PtIr3Sc4 in #166 by DFT (r2SCAN) → zz component of the Pt electric-field-gradient tensor in its principal axis system -0.65 ×10²¹ V/m², quadrupole asymmetry parameter for platinum 0.00
Fe3CoPd12 in P4/mmm by DFT (r2SCAN) → net magnetic moment μ 1.03 μB/atom
SrHfTaIr2 in I-4m2 by DFT (r2SCAN) → Hf quadrupolar coupling constant CQ (absolute value) 2439 MHz, frequency of the uppermost Hf NQR line 523 MHz
Na3Mg(CO3)2Cl in Fd-3, at 300 K by DFT (r2SCAN) → median phonon MFP for thermal transport 9.2 nm
Sn3TeS2 in #71 by r²SCAN+rVV10 → quadrupole asymmetry parameter for tellurium 0.10, quadrupole asymmetry parameter for sulfur 0.25
alpha-VIr in Cmmm by r²SCAN with spin–orbit coupling → magnetocrystalline anisotropy coefficient 0.35 MJ/m³, MCA energy 0.059 meV per magnetic atom
Fm-3m HfO2(111) on F-43m SiC(111)B by r²SCAN+rVV10 → interfacial work of separation 1.26 J/m2, smallest cross-interface atomic separation 1.69 Å, interface dipole potential -1.96 eV
SrCaZnAsP in Cmc21 by HSE06 with spin–orbit coupling → undoped Seebeck coefficient α at 600 K (scattering rate ∝ DOS) -598 μV/K
Zr4AuC2P in P-6m2 by DFT (r2SCAN) (remark: metallic, and in good metals electrons carry most of the heat) → glass limit of κ_lat 1.0 W/(m·K)
MoCrRh6 in P4/mmm by r²SCAN with spin–orbit coupling → orbital moment μL of Cr for spins parallel to the c axis 0.003 μ_B, orbital magnetic moment of molybdenum with spins along [110] -0.013 μ_B, orbital magnetic moment of chromium with spins along [110] -0.001 μ_B
Co2Mn2GeSi in #26 by r²SCAN with spin–orbit coupling → magnetocrystalline anisotropy coefficient 0.028 MJ/m³, MCA energy 0.0033 meV per magnetic atom
VRh4Zn2Sn in P4/mmm by DFT (r2SCAN) → Neel temperature 96 K, mean-field transition temperature TMF 117 K, TCW -45 K, magnon bandwidth 58 meV
IrYb2Ge2 in #12 by DFT (r2SCAN) → zz component of the Ir electric-field-gradient tensor in its principal axis system 17.9 ×10²¹ V/m², quadrupole asymmetry parameter for iridium 0.46, Ir quadrupolar coupling constant CQ (absolute value) 354 MHz, frequency of the uppermost Ir NQR line 183 MHz
F-43m InP(100) on Pnnm FeSe2(101) by r²SCAN+rVV10 → smallest cross-interface atomic separation 2.46 Å
FeNiZn2 in P4/mmm by r²SCAN with spin–orbit coupling → magnetocrystalline anisotropy coefficient 0.67 MJ/m³, MCA energy 0.20 meV per magnetic atom, anisotropy field Ba 2.8 T, magnetic hardness parameter κ 1.51, upper limit of the energy product 73 kJ/m³
Bi2Pb2Se5 in #164, p-type carriers by r²SCAN with spin–orbit coupling (remark: The undoped crystal's own electrons and holes change the coefficient by 10 μV/K or more up to 10¹⁸ per cm³ at 300 K, up to 10¹⁹ at 600 K and up to 10²⁰ at 900 K, and the second set's often at heavier doping and lower temperature too. Those values hang on the gap, and on giving electrons and holes the same relaxation time. r2SCAN usually makes a gap too narrow. HSE06 gives these bands a gap of 0.30 eV) → maximum S²σ/τ at 600 K 61 ×10¹⁰ W/(m K² s), maximum S²σ/τ at 900 K 80 ×10¹⁰ W/(m K² s)
Ta(110) on LaScO3(010) (orthorhombic perovskite structure) by r²SCAN+rVV10 with HSE06 band edges → barrier height ΦBn 2.04 eV
xenotime ytterbium phosphate by DFT (r2SCAN) → net magnetic moment μ 0.17 μB/atom
Zn3Mg2SeS4 in #119, p-type carriers by HSE06 with spin–orbit coupling → absolute Seebeck coefficient S(T = 300 K) at doping level N = 1e+18 cm⁻³ 660 μV/K, absolute Seebeck coefficient S(T = 300 K) at doping level N = 1e+19 cm⁻³ 463 μV/K, absolute Seebeck coefficient S(T = 300 K) at doping level N = 1e+20 cm⁻³ 277 μV/K, absolute Seebeck coefficient S(T = 300 K) at doping level N = 1e+21 cm⁻³ 107 μV/K
M-type LuTaO4 in C2/c, Gd on Lu's site, in the growth that favours it most by r²SCAN with HSE06 band edges → formation energy at the VBM for charge state 0 0.13 eV
Bi3AsSe3 in P21/m, holes by HSE06 with spin–orbit coupling → maximum S²σ/τ at 600 K 34 ×10¹⁰ W/(m K² s), maximum S²σ/τ at 900 K 60 ×10¹⁰ W/(m K² s)
Sc4Ir2Pd in R-3m, 193Ir Mössbauer spectrum by DFT (r2SCAN) → electric quadrupole splitting at the iridium nucleus -0.05 mm/s
IrScH3 in #63 by DFT (r2SCAN) → zz component of the Ir electric-field-gradient tensor in its principal axis system 22.1 ×10²¹ V/m², quadrupole asymmetry parameter for iridium 0.09
lead sulfide (100) on SiC2N4(100) by r²SCAN+rVV10 with HSE06 band edges → valence-band edge of PbS above that of SiC2N4 3.24 eV, conduction-band edge of PbS above that of SiC2N4 -2.02 eV
stibnite antimony trisulfide in #62 by r²SCAN with spin–orbit coupling → Seebeck coefficient along a at zero doping and T = 600 K 262 μV/K, undoped b-axis Seebeck coefficient at 600 K -834 μV/K, Seebeck coefficient Sc of the undoped material at 600 K 62 μV/K, Seebeck coefficient Sc of the undoped material at 900 K 3 μV/K
Mg3AuGa3 in C2/m by DFT (r2SCAN) → zz component of the Au electric-field-gradient tensor in its principal axis system -19.0 ×10²¹ V/m², quadrupole asymmetry parameter for gold 0.72, Au quadrupolar coupling constant CQ (absolute value) 252 MHz, frequency of the uppermost Au NQR line 136 MHz
orthorhombic lithium titanyl phosphate by DFT (r2SCAN) → polaronic hole mass 10 m_e
Al2Sr2GeO7 in #4 by DFT (r2SCAN) (remark: signs depend on the cell's orientation) → Pockels coefficient r52 -0.10 pm/V, Pockels coefficient r63 -0.08 pm/V
RuGaCu2O4 in #164 by DFT (r2SCAN) → formation energy relative to the convex hull 69 meV per atom, cohesive energy 4.67 eV per atom, mass per unit volume 6.71 g/cc
BABF in #190, substitutional vanadium impurity at the aluminum site by r²SCAN with HSE06 band edges → 300 K emission peak width (FWHM) for capture of a CBM electron by the +1 charge state 0.87 eV
NbRuSb(110) grown on cuprous oxide (110) by r²SCAN+rVV10 → interfacial work of separation 2.19 J/m2, interface dipole potential 0.49 eV
M'-YTaO4 in P2/c, interstitial Ta, in the growth that favours it most by r²SCAN with HSE06 band edges → formation energy at the VBM for charge state +1 0.33 eV